Calculated properties

According to r²SCAN+rVV10, the reaction Te (adatom) + Ge (top layer) → Te (top layer) + Ge (adatom) (incorporation of an adatom) on clean Si(001)-2×1, with its top layer of Ge (2.36 nm² cell) has a mean length of the Te atom's bonds to the host (as an adatom) of 2.60 Å. According to r²SCAN+rVV10, a neutral Te atom on Si's site in hydrogen-terminated Si(110) surface (1.25 nm² cell) has an average length of the bonds to the host lattice formed by tellurium in the topmost atomic plane of 2.70 Å, an average bond length between Te in the third atomic layer and its host neighbors of 2.69 Å, a mean length of the Te atom's bonds to the host (in the fourth atomic layer) of 2.68 Å, a mean distance from tellurium in the sixth atomic layer to its bonded host neighbours of 2.68 Å and a mean length of the Te atom's bonds to the host (in the top atomic layer, without that site's H) of 2.61 Å.